{"formula": "Nb4Rh", "sg": "#87", "xc": "HSE06", "volume [Å³/atom]": 16.9}
{"formula": "MgTiCu2Ga2", "sg": "#164", "case": "with the lattice vectors of MgScCu2Ga2", "xc": "r²SCAN", "phonon-limited resistivity at 300 K [μΩ cm]": 15.6}
{"formula": "rock-salt SrO", "sg": "Fm-3m", "case": "at 8 GPa", "xc": "LDA (VWN)", "remark": "doubtful", "hole mass (harmonic mean over directions) [m_e]": 0.804}
{"formula": "LuBiO2I2", "sg": "#99", "xc": "optB88-vdW", "lowest optical phonon at the zone centre (negative if imaginary) [cm⁻¹]": 44.93}